DFT results

orthorhombic ScNb3C4 (scandium niobium carbide) in Cmmm by DFT-r2SCAN => C44 185 GPa, C55 238 GPa, C66 184 GPa
orthorhombic Ag2ScAsSe4 in Imma by DFT-r2SCAN => C11 103 GPa, C12 58.5 GPa, C13 52.2 GPa, C22 108 GPa, C23 49.1 GPa, C33 106 GPa
orthorhombic calcium dicarbide in Immm by DFT-r2SCAN => C44 16.4 GPa, C55 26.8 GPa, C66 2.9 GPa
orthorhombic dicalcium stannide by DFT-r2SCAN => C11 37.3 GPa, C12 24.6 GPa, C13 16.5 GPa, C22 66.6 GPa, C23 30.2 GPa, C33 65.7 GPa
Ca5CdO6 in C2/m by DFT-r2SCAN => C11 221 GPa, C12 70.9 GPa, C13 70.8 GPa, C22 222 GPa, C23 71.1 GPa, C33 221 GPa
triclinic Na2Ir(OH)6 in P-1 by r2SCAN+rVV10 => C44 26.1 GPa, C55 19.9 GPa, C66 21.8 GPa, C14 0.6 GPa, C15 3.3 GPa, C16 -0.5 GPa
monoclinic Ag2ZrS3 (silver zirconium sulfide) in Cc by DFT-r2SCAN => C11 79.8 GPa, C12 51.5 GPa, C13 52.0 GPa, C22 102 GPa, C23 57.7 GPa, C33 107 GPa
triclinic Na4Ge2Te5 in P-1 by r2SCAN+rVV10 => C44 12.7 GPa, C55 11.9 GPa, C66 12.6 GPa, C14 -0.1 GPa, C15 -0.2 GPa, C16 1.1 GPa